DFT results

r2SCAN+rVV10 predicts that a gain peak (mostly the wag of CH2 bonded to C and N) in the infrared difference spectrum (after less before, reacting groups only, field normal to the surface, 20 cm-1 line width) of the step O-H* + (O)2Hf(NEtMe)2* → (O)3Hf(NEtMe)* + HNEtMe (earlier: Hf(NEtMe)4 binds at O-H and loses NEtMe as HNEtMe, then the grafted group loses NEtMe as HNEtMe to another O-H) on a-SiO$_{2}$ surface at a coverage of 4.1 OH/nm² (1.5 nm² cell) (remark: not checked against measurements; one small patch, and a learned potential made the glass; the product may have lower forms) has an integrated absorption intensity A gained per cell, as for one IR line of equal height of 11 km/mol.